DFT results

oxygen on a monolayer of Mo on Rh on Ir(111) was studied in PET-MAD (a learned potential), where its O adsorption energy at 1/4 ML equals -5.16 eV, its O adsorption energy from 1/4 to 1/2 ML equals -5.06 eV, its O adsorption energy from 1/2 to 1 ML equals -4.60 eV and its upright O vibration at 1/4 ML equals 527 cm⁻¹.
Within HSE06 (CP2K, on relaxed structures), hydrogen moving along the O-Al-O linkage formed by aluminum substitution for Si⁴⁺ in model A of the amorphous SiO2 network (around site 12, Si-O-Si angles of 123° and 154°) is found to have an energy change in the hop of 0.356 eV and a migration barrier of 0.814 eV.
the sulfur dopant replacing silicon at site 6 of atomic plane 4 (coordinated by 4 Si) at the interface between silicon and amorphous Ti0.50Si0.50, wide sample 8 was studied in a tunnelling model on r2SCAN (our DFT code, on VASP's structure), where its log10 of the contact resistivity in Ω cm² equals -9.40.
Within r2SCAN (VASP), oxygen on Ti(0001), after 10 L of O2 at 450 K is found to have an adsorption energy of the last O atoms of -6.36 eV and a mean O adsorption energy of -6.32 eV.
Within PET-MAD (a learned potential), a Ru (10-12) grain boundary with interstitial O at site 1 and substitutional S at the loose site is found to have a segregation energy per defect of -0.964 eV, a boundary energy of -1.06 J/m² and an excess volume of 1.48 Å.
substitutional As on Si site 2 (2 Ge and 2 Si neighbors) in layer 3 of the a-Ti0.50(Si,Ge)0.50/Si0.5Ge0.5 interface (sample 12) was studied in PET-MAD (a learned potential, unrelaxed), where its segregation energy from the bulk equals -0.157 eV.
a Σ17(410) Ir GB (variant 2) with S_i in void 1 plus S_Ir at the site of large atomic volume was studied in LDA (SIESTA, on a learned potential's structure, single-ζ), where its specific resistance equals 0.8869 fΩ m².
a Σ9(114) grain boundary in Cu with its roomy atom taken out and S for its tight atom was studied in PET-MAD (a learned potential), where its segregation energy per defect equals 0.188 eV and its excess volume equals 1.25 Å.
the B-doped a-Ti0.50Si0.50/Si contact (sample 8, dopant on Si site 7 in the film, coordination 6 Ti + 2 Si) was studied in r2SCAN, where its volume added by the dopant equals -7.78 Å³, its energy left once the dopant is taken out equals 0.00082 eV and its volume change left once the dopant is taken out, in size equals 0.12 Å³.
Cu hopping along O-Si⁴⁺-O in amorphous SiO2, model B (around 55: Si-O-Si 130° and 135°) with charge +1 was studied in r2SCAN (VASP, on a learned potential's structure), where its energy change in the hop equals 0.626 eV and its migration barrier equals 0.841 eV.
Within PET-MAD (a learned potential), a Σ7(123) grain boundary in Mo with substitutional S at the tight site in a 2-fold supercell is found to have a segregation energy per defect of -1.64 eV and an excess volume of 0.512 Å.
Within PET-MAD (a learned potential), oxygen on a monolayer of Re on W on Mo(110) at +6% strain is found to have a O adsorption energy at 1/4 ML of -4.62 eV, a O adsorption energy from 1/4 to 1/2 ML of -4.05 eV, a O adsorption energy from 1/2 to 1 ML of -3.61 eV and a upright O vibration at 1/4 ML of 390 cm⁻¹.
the Sb-on-Si defect in atomic layer 3 (site 1, next to 4 Si atoms) of the Si/amorphous Ti0.50Si0.50 junction, sample 7 was studied in r2SCAN (VASP, relaxed, force limit: 0.01, spin orbit: False), where its segregation energy from the bulk equals 0.0335 eV, its shift of the electron barrier equals -0.383 eV and its volume added by the dopant equals 8.28 Å³.
Within OrbMol (a learned potential, on PBE0 structures), (HO)3Si-OSiH3 is found to have a Si-O bond energy of 6.115 eV and a reaction energy with a CF radical of -1.601 eV.
O adsorbed on monolayer Ru on Ir(111) under +7.5% strain was studied in PET-MAD (a learned potential), where its O adsorption energy at 1/4 ML equals -4.34 eV, its O adsorption energy from 1/4 to 1/2 ML equals -3.71 eV, its O adsorption energy from 1/2 to 1 ML equals -2.81 eV and its upright O vibration at 1/4 ML equals 400 cm⁻¹.
Within LDA (SIESTA, on a learned potential's structure, single-ζ), a Σ = 5 (310) CSL boundary of Cu in its second atomic arrangement is found to have a specific resistance of 0.1955 fΩ m².
Within a tunnelling model on r2SCAN (our DFT code, unrelaxed), the In-on-Si defect in atomic layer 2 (site 1, next to 4 Si atoms) of the Si/amorphous Ti0.33Si0.67 junction, sample 2 is found to have a log10 of the contact resistivity in Ω cm² of -9.26.
Within PET-MAD (a learned potential, unrelaxed), substitutional P on Si site 7 (3 Ti, 2 Ge and 1 Si neighbors) in the amorphous Ti0.33(Si,Ge)0.67 contact layer on Si0.5Ge0.5 (sample 3) is found to have a segregation energy from the bulk of -1.04 eV.
a (20-23) grain boundary in Ru with O in hole 3 was studied in PET-MAD (a learned potential), where its segregation energy per defect equals -0.653 eV, its boundary energy equals 1.18 J/m² and its excess volume equals 0.490 Å.
a Σ5(310) grain boundary in Mo with O in hole 1 and C in hole 2 and C for its roomy atom was studied in PET-MAD (a learned potential), where its segregation energy per defect equals -1.72 eV and its excess volume equals 1.57 Å.
a single P atom hopping along the O-Si⁴⁺-O unit at site 28, with Si-O-Si bond angles of 142° and 130°, in model C of the +2.4%-strained SiO2/Si(110) interface was studied in PET-MAD (a learned potential), where its formation energy relative to the atom in crystalline Si equals 5.06 eV and its energy change in the hop equals -1.30 eV.
O adsorbed on monolayer Pt on Os(0001) under +4% strain was studied in RPA (VASP), where its O adsorption energy at 1/4 ML equals -1.02 eV and its O adsorption energy from 1/4 to 1/2 ML equals -0.405 eV.
Within PET-MAD (a learned potential), N hopping along NH(for O)-Si⁴⁺-CH2(for O) at a Si(110)/SiO2 interface, model A (around 19: Si-O-Si 139° and 147°) at -1.2% strain is found to have an energy change in the hop of -0.797 eV and a migration barrier of 1.18 eV.
a Σ9(221) grain boundary in Cu with C in hole 1 and O in hole 2 and C for its roomy atom was studied in PET-MAD (a learned potential), where its segregation energy per defect equals -1.39 eV, its boundary energy equals -2.61 J/m² and its excess volume equals 1.47 Å.